DFT results

crystal; space group; system; method; remark; binding energy (positive if they attract) (As_Si(+1) + C_O(0) → As_Si–C_O(+1)) [eV]
quartz (silicon dioxide); P3₂21; C-on-O substitution paired with an As-on-Si substitution (C_{O}–As_{Si}); r²SCAN; "As_Si–C_O(+1) can rearrange into a lower defect; As_Si–C_O can rearrange into a lower defect"; 1.77